DFT results

formula, case, method, remark, lower limit of log10 of the uptake rate on Mo(110) over that on fluorinated HfO2 (400 °C), lower limit of log10 of the uptake rate on Mo(110) over that on fluorinated HfO2 (550 °C), upper limit of log10 of the uptake rate on Mo(110) over that on fluorinated HfO2 (400 °C), upper limit of log10 of the uptake rate on Mo(110) over that on fluorinated HfO2 (550 °C)
bare Mo(110) versus amorphous HfO2 with 6.7 F per nm², "initial uptake of MoF6 with no inhibitor, p_precursor = 10 Pa", transition-state theory on optB88-vdW//r2SCAN+rVV10 (no better than guessing on published processes), "r2SCAN+rVV10 missed its lab check on sticking probabilities; first steps on ideal surfaces, not a film's selectivity; one patch of a glass that a learned potential made; the limits are for a further step that takes 1 s or no time; the slab has a lower form; this approach missed its lab check on selectivity; uptake on Mo(110) may be too high", 0.0, 0.0, 1.7, 4.3